crystal	theory	remark	result
film of AlGaAs$_{2}$(112) (P$\bar{4}$m2) [zincblende (110)] on ZnGa$_{2}$O$_{4}$(110) (Fd$\bar{3}$m)	r²SCAN+rVV10	-	work of separation W$_{sep}$ 1.39 J/m2; minimum distance across the interface d$_{min}$ 1.80 angstrom; interface dipole (ID) -0.04 eV
Au(111) on ZrSiO4(100) (zircon structure)	r²SCAN+rVV10 with HSE06 band edges	-	electron barrier height 2.36 eV
film of Pt$_{2}$Te$_{3}$(0001) (R$\bar{3}$m) on Si(111) (Fd$\bar{3}$m)	r²SCAN+rVV10	-	minimum distance across the interface d$_{min}$ 2.73 angstrom
film of FeRh(110) (Pm$\bar{3}$m) on Si$_{3}$N$_{4}$(11$\bar{2}$0) (P6$_{3}$/m)	r²SCAN+rVV10	-	minimum distance across the interface d$_{min}$ 1.72 angstrom; interface dipole (ID) -3.63 eV
film of AgAlSe$_{2}$(110) (I$\bar{4}$2d) on AgGaSe$_{2}$(110) (I$\bar{4}$2d), lattice match 3	r²SCAN+rVV10 with dielectric-dependent hybrid r²SCAN band edges	this method missed its lab check	valence band offset (film relative to the substrate) -0.43 eV; conduction band offset (film relative to the substrate) 0.74 eV
Cmcm Pd3S(110) on P-4m2 InGaSb2(112) [zincblende (110)]	r²SCAN+rVV10 with HSE06 band edges	this method failed a lab check: a barrier's change between two metals on one substrate	electron barrier height 0.25 eV; hole barrier height -0.13 eV
film of TiO$_{2}$(101) (I4$_{1}$/amd) on RuO$_{2}$(100) (P4$_{2}$/mnm)	r²SCAN+rVV10	it rests on a soft mode; an idealized interface; this method failed its lab check	inverse areal capacitance of the interface with ions free to relax 1.0 m²/F; interface contribution to EOT (relaxed ions) 0.4 angstrom
film of amorphous Y$_{0.6}$B$_{0.4}$O$_{1.5}$ on Si	dielectric-dependent PBE0	a learned potential made the glass; this method failed its lab check	calculated E$_{g}$ (insulator) 6.819 eV